When Co6Sc12Si (Im-3, No. 204) is calculated with DFT (r2SCAN), the spontaneous magnetization is 0.017 T and the spin polarization at the Fermi level is 16 %.